An O atom (bonded to 2 In and 1 Ga; 1.79 Å from the defect) at interstitial H (charge -1; as a hydroxyl; nearest metals In at 2.6 Å, In at 2.6 Å, In at 2.7 Å, Ga at 3.1 Å and In at 3.1 Å) in amorphous In-Ga-Zn-O (In:Ga:Zn = 4:1:1) was studied in DFT (r2SCAN) (remark: such values missed their lab check; a learned potential made the glass; metals trap two of the electrons, and in HSE06 such forms are almost never as stable as charge +1; includes a lasting rearrangement of the glass), where its quadrupole coupling C_Q of ¹⁷O equals -4.28 MHz and its field-gradient asymmetry η equals 0.56.
An O atom (bonded to 3 In; 3.58 Å from the defect) at an O vacancy (charge +2; the missing O was bonded to 3 In and 1 Zn; nearest metals In at 2.0 Å, Zn at 2.4 Å, In at 2.5 Å, In at 2.6 Å and Zn at 3.2 Å) in amorphous In-Zn-O with In:Zn = 2:1 was studied in LAK on r²SCAN geometries (remark: such values missed their lab check; a learned potential made the glass), where its quadrupole coupling C_Q of ¹⁷O equals 5.03 MHz.
Within DFT (r2SCAN), an O atom (bonded to 1 In and 3 Zn at 1.91 to 2.22 Å) (the higher in coupling of 2 such) in amorphous In-Zn-O with In:Zn = 1:5 (quenched sample no. 4, free of defects) (remark: such values missed their lab check; a learned potential made the glass) is found to have a quadrupole coupling C_Q of ¹⁷O of 3.69 MHz and a field-gradient asymmetry η of 0.32.
Within HSE06 on r²SCAN geometries, an O atom (bonded to 2 In and 1 Ga; 3.93 Å from the defect) at an O vacancy (charge +2; the missing O was bonded to 1 In and 2 Ga; nearest metals Ga at 1.8 Å, Ga at 2.3 Å, In at 2.5 Å, In at 3.1 Å and In at 3.4 Å) in amorphous In-Ga-O with In:Ga = 1:1 (remark: such values missed their lab check; a learned potential made the glass) is found to have a quadrupole coupling C_Q of ¹⁷O of 5.78 MHz.
Within HSE06 on r²SCAN geometries, an O atom (bonded to 4 In at 2.08 to 2.25 Å) in amorphous In-Ga-O with In:Ga = 2:1 (quenched sample no. 4, free of defects) (remark: such values missed their lab check; a learned potential made the glass) is found to have a quadrupole coupling C_Q of ¹⁷O of -1.54 MHz.
Within DFT (r2SCAN), an O atom (bonded to 3 In and 1 Ga at 2.07 to 2.57 Å) in amorphous In-Ga-Zn oxide (In:Ga:Zn = 3:1:1) (defect-free, quenched sample 7) (remark: such values missed their lab check; a learned potential made the glass; the sign means little, as η is near 1) is found to have a quadrupole coupling C_Q of ¹⁷O of 3.15 MHz and a field-gradient asymmetry η of 0.94.
Within HSE06 on r²SCAN geometries, an O atom (bonded to 3 Ga; 3.68 Å from the defect) at interstitial H (charge -1; as H on metal; nearest metals Ga at 1.6 Å, Ga at 2.0 Å, Ga at 2.7 Å, Ga at 2.9 Å and Ga at 2.9 Å) in a-Ga$_2$O$_3$ (remark: such values missed their lab check; a learned potential made the glass; usually not the lowest form at this charge) is found to have a quadrupole coupling C_Q of ¹⁷O of 6.04 MHz.
An O atom (bonded to 2 In, 1 Ga and 1 Zn; 3.35 Å from the defect) at an O vacancy holding one H (charge -1; as H on metal; the missing O was bonded to 3 In and 1 Zn; nearest metals In at 1.6 Å, In at 2.0 Å, Zn at 2.1 Å, In at 2.7 Å and In at 3.4 Å) in amorphous In-Ga-Zn oxide (In:Ga:Zn = 5:1:3) was studied in LAK on r²SCAN geometries (remark: such values missed their lab check; a learned potential made the glass; it may ionize in a larger cell; metals trap two of the electrons, and in HSE06 such forms are almost never as stable as charge +1), where its quadrupole coupling C_Q of ¹⁷O equals -2.90 MHz.
Within HSE06 on r²SCAN geometries, an O atom (bonded to 3 In and 1 Zn; to 4 In without the defect; 2.86 Å from the defect) at interstitial H (charge +1; as a hydroxyl; nearest metals Zn at 2.3 Å, In at 2.7 Å, Zn at 2.8 Å, In at 2.9 Å and Zn at 3.0 Å) in amorphous In-Zn-O with In:Zn = 1:2 (remark: such values missed their lab check; a learned potential made the glass; includes a lasting rearrangement of the glass) is found to have a quadrupole coupling C_Q of ¹⁷O of 2.97 MHz.
Within HSE06 on r²SCAN geometries, an O atom (bonded to 2 In and 1 Ga; to 2 In, 1 Ga and 1 Zn without the defect; 2.37 Å from the defect) at an O vacancy (charge +2; the missing O was bonded to 2 In and 1 Zn; nearest metals Zn at 2.2 Å, In at 2.3 Å, In at 2.4 Å, Zn at 2.7 Å and In at 3.0 Å) in amorphous In-Ga-Zn-O (In:Ga:Zn = 3:1:2) (remark: such values missed their lab check; a learned potential made the glass; includes a lasting rearrangement of the glass) is found to have a quadrupole coupling C_Q of ¹⁷O of 6.79 MHz.
Within HSE06 on r²SCAN geometries, an O atom (bonded to 4 Zn; 3.96 Å from the defect) at an O vacancy (charge 0; the missing O was bonded to 1 Ga and 3 Zn; nearest metals Ga at 1.5 Å, Zn at 1.6 Å, Zn at 2.7 Å, Zn at 2.8 Å and Zn at 3.1 Å) in amorphous Ga-Zn-O with Ga:Zn = 1:5 (remark: such values missed their lab check; a learned potential made the glass) is found to have a quadrupole coupling C_Q of ¹⁷O of 2.49 MHz.
Within HSE06 on r²SCAN geometries, an O atom (bonded to 1 In and 3 Ga; 2.72 Å from the defect) at an O vacancy holding two H (charge 0; as two H on metals; the missing O was bonded to 2 In and 1 Ga; nearest metals Ga at 1.9 Å, Ga at 2.7 Å, In at 2.9 Å, Ga at 3.2 Å and In at 3.3 Å) in amorphous In-Ga-O with In:Ga = 1:2 (remark: such values missed their lab check; a learned potential made the glass) is found to have a quadrupole coupling C_Q of ¹⁷O of 3.01 MHz.
An O atom (bonded to 2 In and 2 Zn; 3.72 Å from the defect) at interstitial H (charge -1; as a hydroxyl; nearest metals Ga at 2.3 Å, In at 2.7 Å, Zn at 2.7 Å, In at 2.9 Å and In at 3.0 Å) in amorphous In-Ga-Zn-O (In:Ga:Zn = 2:1:3) was studied in LAK on r²SCAN geometries (remark: such values missed their lab check; a learned potential made the glass; the structure isn't a minimum in HSE06; it may ionize in a larger cell; metals trap two of the electrons, and in HSE06 such forms are almost never as stable as charge +1; the sign means little, as η is near 1), where its quadrupole coupling C_Q of ¹⁷O equals 1.59 MHz.
An O atom (bonded to 3 Ga; 3.81 Å from the defect) at interstitial H (charge -1; as a hydroxyl; nearest metals Ga at 2.4 Å, Ga at 2.5 Å, Ga at 2.6 Å, Ga at 3.1 Å and Ga at 3.2 Å) in amorphous Ga-Zn oxide (Ga:Zn = 5:1) was studied in DFT (r2SCAN) (remark: such values missed their lab check; a learned potential made the glass; metals trap two of the electrons; includes a lasting rearrangement of the glass), where its quadrupole coupling C_Q of ¹⁷O equals 6.19 MHz and its field-gradient asymmetry η equals 0.41.
Within DFT (r2SCAN), an O atom (bonded to 1 Ga and 2 Zn; 3.43 Å from the defect) at interstitial H (charge -1; as H on metal; nearest metals Zn at 1.7 Å, Ga at 1.8 Å, Ga at 2.7 Å, Zn at 2.8 Å and Zn at 3.0 Å) in amorphous Ga-Zn-O with Ga:Zn = 1:2 (remark: such values missed their lab check; a learned potential made the glass; usually not the lowest form at this charge; includes a lasting rearrangement of the glass; the sign means little, as η is near 1) is found to have a quadrupole coupling C_Q of ¹⁷O of 2.87 MHz and a field-gradient asymmetry η of 0.93.
Within HSE06 on r²SCAN geometries, an O atom (bonded to 3 In at 2.16 to 2.18 Å) in amorphous In-Zn-O with In:Zn = 5:1 (quenched sample no. 5, free of defects) (remark: such values missed their lab check; a learned potential made the glass) is found to have a quadrupole coupling C_Q of ¹⁷O of 5.59 MHz.
Within HSE06 on r²SCAN geometries, an O atom (bonded to 2 In and 2 Zn; 3.31 Å from the defect) at interstitial H (charge -1; as a hydroxyl; nearest metals Zn at 2.5 Å, Zn at 2.5 Å, Zn at 2.7 Å, Ga at 2.8 Å and In at 3.1 Å) in amorphous In-Ga-Zn-O (In:Ga:Zn = 1:1:2) (remark: such values missed their lab check; a learned potential made the glass; it may ionize in a larger cell; metals trap two of the electrons, and in HSE06 such forms are almost never as stable as charge +1; includes a lasting rearrangement of the glass) is found to have a quadrupole coupling C_Q of ¹⁷O of 3.57 MHz.
An O atom (neighbours Ga at 1.85 Å (which has 4 O), Ga at 1.89 Å (4 O), In at 2.13 Å (5 O); 2.38 Å from the defect) at an O vacancy (charge +2; the missing O was bonded to 1 In and 2 Ga; nearest metals Ga at 1.9 Å, In at 2.2 Å, Ga at 2.3 Å, Ga at 3.2 Å and Ga at 3.3 Å) in amorphous In-Ga-O with In:Ga = 1:5 was studied in HSE06 on r²SCAN geometries (remark: such values missed their lab check; a learned potential made the glass), where its quadrupole coupling C_Q of ¹⁷O equals 6.82 MHz and its field-gradient asymmetry η equals 0.19.
Within DFT (r2SCAN), an O atom (bonded to 5 In; 2.35 Å from the defect) at an O vacancy holding one H (charge +1; as H on metal; the missing O was bonded to 3 In; nearest metals In at 2.1 Å, In at 2.2 Å, In at 2.3 Å, In at 3.1 Å and In at 3.2 Å) in a-In$_2$O$_3$ (remark: such values missed their lab check; a learned potential made the glass) is found to have a quadrupole coupling C_Q of ¹⁷O of -3.18 MHz and a field-gradient asymmetry η of 0.26.
Within DFT (r2SCAN), an O atom (bonded to 3 In and 1 Zn; 3.19 Å from the defect) at an O vacancy (charge 0; the missing O was bonded to 2 In and 1 Zn; nearest metals In at 1.7 Å, In at 1.9 Å, Zn at 2.0 Å, Zn at 2.9 Å and Ga at 3.6 Å) in amorphous In-Ga-Zn oxide (In:Ga:Zn = 2:1:2) (remark: such values missed their lab check; a learned potential made the glass) is found to have a quadrupole coupling C_Q of ¹⁷O of 2.03 MHz and a field-gradient asymmetry η of 0.88.
An O atom (bonded to 2 Ga and 1 Zn; 3.61 Å from the defect) at an O vacancy holding two H (charge 0; as two H on metals; the missing O was bonded to 2 Ga and 1 Zn; nearest metals Ga at 1.8 Å, Ga at 2.4 Å, Zn at 2.6 Å, Ga at 3.0 Å and Ga at 3.6 Å) in amorphous In-Ga-Zn-O (In:Ga:Zn = 1:4:1) was studied in DFT (r2SCAN) (remark: such values missed their lab check; a learned potential made the glass; includes a lasting rearrangement of the glass), where its quadrupole coupling C_Q of ¹⁷O equals 5.57 MHz and its field-gradient asymmetry η equals 0.62.
Within LAK on r²SCAN geometries, an O atom (bonded to 4 Zn; 2.70 Å from the defect) at interstitial H (charge -1; as H on metal; nearest metals Zn at 1.7 Å, Zn at 1.7 Å, Zn at 3.1 Å, Zn at 3.1 Å and Zn at 3.3 Å) in amorphous In-Ga-Zn-O (In:Ga:Zn = 1:3:6) (remark: such values missed their lab check; a learned potential made the glass; usually not the lowest form at this charge) is found to have a quadrupole coupling C_Q of ¹⁷O of 2.26 MHz.
An O atom (bonded to 2 In and 2 Zn at 1.99 to 2.29 Å) in amorphous In-Zn oxide (In:Zn = 1:3) (defect-free, quenched sample 7) was studied in DFT (r2SCAN) (remark: such values missed their lab check; a learned potential made the glass), where its quadrupole coupling C_Q of ¹⁷O equals 2.65 MHz and its field-gradient asymmetry η equals 0.59.
Within DFT (r2SCAN), an O atom (bonded to 3 In and 1 Zn; to 3 In without the defect; 3.87 Å from the defect) at interstitial H (charge -1; as H on metal; nearest metals Zn at 1.6 Å, In at 2.0 Å, Zn at 2.7 Å, Zn at 2.8 Å and Zn at 3.1 Å) in amorphous In-Ga-Zn oxide (In:Ga:Zn = 4:2:3) (remark: such values missed their lab check; a learned potential made the glass; usually not the lowest form at this charge; includes a lasting rearrangement of the glass) is found to have a quadrupole coupling C_Q of ¹⁷O of 4.01 MHz and a field-gradient asymmetry η of 0.47.
An O atom (bonded to 2 In and 2 Zn; 2.43 Å from the defect) at an O vacancy (charge +2; the missing O was bonded to 2 In and 2 Zn; nearest metals In at 2.1 Å, In at 2.2 Å, Zn at 2.4 Å, Zn at 2.7 Å and Zn at 3.3 Å) in amorphous In-Zn-O with In:Zn = 1:1 was studied in HSE06 on r²SCAN geometries (remark: such values missed their lab check; a learned potential made the glass), where its quadrupole coupling C_Q of ¹⁷O equals 2.41 MHz.
An O atom (bonded to 2 Ga and 1 Zn at 1.86 to 2.01 Å) in amorphous Ga-Zn-O with Ga:Zn = 2:1 (quenched sample no. 7, free of defects) was studied in DFT (r2SCAN) (remark: such values missed their lab check; a learned potential made the glass), where its quadrupole coupling C_Q of ¹⁷O equals 4.69 MHz and its field-gradient asymmetry η equals 0.25.
Within DFT (r2SCAN), an O atom (bonded to 2 In and 2 Zn at 2.00 to 2.40 Å) in amorphous In-Ga-Zn-O (In:Ga:Zn = 5:1:6) (quenched sample no. 6, free of defects) (remark: such values missed their lab check; a learned potential made the glass) is found to have a quadrupole coupling C_Q of ¹⁷O of -1.21 MHz and a field-gradient asymmetry η of 0.66.
Within DFT (r2SCAN), an O atom (bonded to 2 Ga and 1 Zn; 2.82 Å from the defect) at an O vacancy holding two H (charge 0; as two H on metals; the missing O was bonded to 1 In, 1 Ga and 2 Zn; nearest metals Ga at 1.8 Å, Zn at 2.1 Å, In at 2.4 Å, Zn at 2.6 Å and Ga at 3.3 Å) in amorphous In-Ga-Zn-O (In:Ga:Zn = 1:1:4) (remark: such values missed their lab check; a learned potential made the glass) is found to have a quadrupole coupling C_Q of ¹⁷O of 4.16 MHz and a field-gradient asymmetry η of 0.79.
Within DFT (r2SCAN), an O atom (bonded to 2 In and 1 Ga; to 3 In and 1 Ga without the defect; 2.64 Å from the defect) at an O vacancy (charge 0; the missing O was bonded to 3 In and 1 Ga; nearest metals In at 1.7 Å, In at 2.3 Å, Ga at 2.5 Å, Ga at 2.8 Å and In at 2.8 Å) in amorphous In-Ga-Zn-O (In:Ga:Zn = 2:3:1) (remark: such values missed their lab check; a learned potential made the glass) is found to have a quadrupole coupling C_Q of ¹⁷O of 4.00 MHz and a field-gradient asymmetry η of 0.17.
An O atom (bonded to 2 In and 1 Ga; 3.51 Å from the defect) at an O vacancy holding two H (charge 0; as two H on metals; the missing O was bonded to 3 In; nearest metals In at 1.9 Å, In at 2.1 Å, In at 2.3 Å, In at 3.1 Å and Ga at 3.4 Å) in amorphous In-Ga-Zn-O (In:Ga:Zn = 2:1:1) was studied in DFT (r2SCAN) (remark: such values missed their lab check; a learned potential made the glass), where its quadrupole coupling C_Q of ¹⁷O equals 5.61 MHz and its field-gradient asymmetry η equals 0.28.
Within HSE06 on r²SCAN geometries, an O atom (bonded to 1 In, 2 Ga and 1 Zn; 3.59 Å from the defect) at interstitial H (charge +1; as a hydroxyl; nearest metals Ga at 2.4 Å, In at 2.6 Å, Ga at 2.7 Å, Ga at 3.1 Å and Ga at 3.2 Å) in amorphous In-Ga-Zn-O (In:Ga:Zn = 3:2:1) (remark: such values missed their lab check; a learned potential made the glass; includes a lasting rearrangement of the glass; the sign means little, as η is near 1) is found to have a quadrupole coupling C_Q of ¹⁷O of 3.42 MHz.
An O atom (bonded to 1 In and 2 Ga; 2.80 Å from the defect) at an O vacancy holding two H (charge 0; as two H on metals; the missing O was bonded to 1 In and 3 Zn; nearest metals Zn at 1.8 Å, In at 1.9 Å, Zn at 2.0 Å, Zn at 3.2 Å and Zn at 3.2 Å) in amorphous InGaZnO$_4$ with a low mass density of 4.75 g cm⁻³ was studied in DFT (r2SCAN) (remark: such values missed their lab check; a learned potential made the glass; includes a lasting rearrangement of the glass), where its quadrupole coupling C_Q of ¹⁷O equals 4.92 MHz and its field-gradient asymmetry η equals 0.60.